Calculated properties

crystal, symmetry, theory, remark, result
Y₅Ir₄Au, "P4/mmm, tetragonal", r2SCAN meta-GGA, -, optical reflectivity R at 450 nm 34 %; optical reflectivity R at 550 nm 49 %; optical reflectivity R at 633 nm 67 %; optical reflectivity R at 650 nm 69 %
Tl₃PmAc₂Se₆, "C2/m, monoclinic", r2SCAN+rVV10, 4f levels left out, calculated minimum direct energy gap 2.15 eV; calculated E_g^SOC 1.80 eV; calculated direct band gap with SOC 2.00 eV
TlPbUCl₆, "P-31c, trigonal", r2SCAN+U, -, in-plane electron effective mass m*_ab 2.1 mₑ; electron effective mass along c 3.0 mₑ
MgTa3Fe8, P3m1, r2SCAN meta-GGA, -, EFG tensor eigenvalue V_zz for Mg 0.06 ×10²¹ V/m²; Mg-site field-gradient asymmetry parameter 0.00; absolute value of the nuclear quadrupole coupling constant of magnesium 0.289 MHz; highest NQR transition frequency for Mg 0.087 MHz
CsYFeCl₆, "C2, monoclinic", r2SCAN+U+rVV10, -, energy above hull (E_hull) 50 meV per atom; density 2.76 g/cm^3
YScIr2, P4/mmm, r2SCAN meta-GGA, -, average Bader charge of Y 1.67 e; average Bader charge of Sc 1.64 e; average Bader charge of Ir -1.66 e
Zr₃CBi, "Cmmm, orthorhombic", r2SCAN meta-GGA, -, worst-axis ρ_0λ 29.9 ×10⁻¹⁶ Ω m²
Ag₇As, "Fm-3m, cubic", r2SCAN meta-GGA, -, ε_2 at 0.5 eV excluding the intraband (Drude) term 53; ε_2 at 0.75 eV excluding the intraband (Drude) term 72; ε_2 at 1 eV excluding the intraband (Drude) term 53; ε_2 at 1.25 eV excluding the intraband (Drude) term 34; ε_2 at 1.5 eV excluding the intraband (Drude) term 24; ε_2 at 2 eV excluding the intraband (Drude) term 12
MgFeRhO₄, "P4₁22, tetragonal", r2SCAN+U, -, maximum sphere-projected spin moment 3.76 μB; mean spin splitting ⟨ΔE_s⟩ of the filled bands (topmost 1 eV) 0.017 eV; average spin splitting in the lowest 1 eV of unoccupied states 0.020 eV; min E(other magnetic orders) − min E(altermagnetic orders) 3.8 meV per magnetic atom
Cs₂PbMnBr₆, "P-3m1, trigonal", r2SCAN+U+rVV10, -, total magnetic moment per atom 0.00 Bohr magnetons per atom
TiNiCuIn, "F-43m, cubic", r2SCAN meta-GGA, -, "L* (CIELAB colour) 72; CIELAB a* (+ red, − green) -4; color parameter b* 1; CIELAB chroma 4"
Sc₃Fe₂Zn, "P4/mmm, tetragonal", r2SCAN meta-GGA, -, mean-field ordering temperature 1510 K; θ_CW 1510 K; magnon bandwidth W 804 meV